DFT results

We ran PET-OMat-S (machine-learned potential) on Mg4RhCu [I422] and found that its VRH shear modulus G is 26.95 GPa, its polycrystalline Young's modulus (Hill) is 70.51 GPa, its elastic stiffness constant C11 is 85.84 GPa, its elastic stiffness constant C12 is 64.58 GPa, its elastic stiffness constant C13 is 33.01 GPa and its elastic stiffness constant C33 is 118.2 GPa.

We ran DFT-PBEsol on BaCaF2 [R-3m] (uniaxial strain ε = +0.8% along [11-20]) and found that its lowest zone-center optical phonon frequency (negative if imaginary) is 105.7 cm-1.

We ran optB86b-vdW on IrRh2Te3S6 [C2/m] and found that its DOS within ~0.4 eV of EF is 0.316 states/eV per atom.

We ran DFT-HSE06 on TaRh2Zn [I4/mmm] (remark: without LO-TO splitting) and found that its highest-frequency Γ mode without LO–TO splitting is 222 cm-1.

When NbAu2 [P6/mmm] (at 4 gigapascals) is calculated with DFT-PBEsol, the DOS within ~0.2 eV of EF is 0.308 states/eV per atom and the mean Fermi velocity ⟨vF⟩ is 6.372 10⁵ m/s.

When Ga4AlP4As [Imm2] is calculated with DFT-r2SCAN, the mh* (harmonic average over directions) is 0.254 m_e.

We ran DFT-r2SCAN on LiK2BiCl6 [R3] (cell parameters taken from LiAg2BiCl6) and found that its calculated lowest direct band-gap energy E_dir is 4.526 eV.

When Al3P2As [Cm] is calculated with optPBE-vdW (remark: doubtful: it includes the strain energy of another functional's geometry), the formation energy is -0.66 eV/atom.

We ran DFT-r2SCAN on Pb2SSe [I4_1/amd] (remark: without LO-TO splitting) and found that its highest-frequency Γ mode without LO–TO splitting is 175 cm-1.

When V2WTa2 [R-3m] is calculated with DFT-PBEsol, the bulk modulus is 221 GPa.

We ran DFT (LDA) on Sr2GeN2F2 [P-3m1] (remark: doubtful) and found that its mh* (harmonic average over directions) is 3.686 m_e.

When Ta2WAl3 [R-3m] is calculated with SevenNet-l3i5 (machine-learned potential), the bulk modulus is 171 GPa.

When Tl2SnSTe2 [P3m1] is calculated with r2SCAN+SOC, the DOS within ~0.2 eV of EF is 0.520 states/eV per atom.

We ran DFT-r2SCAN on InGaAlSb3 [C2221] and found that its cell volume per atom is 31.0 A^3/atom.

We ran rVV10 on LiCuHfBr6 [R3] (under +1.5% shear between [1-100] and [0001]) (remark: without LO-TO splitting) and found that its highest-frequency Γ mode without LO–TO splitting is 240 cm-1.

When V2Ru3Cu [P4/mmm] is calculated with OFR2, the formation energy is -0.19 eV/atom.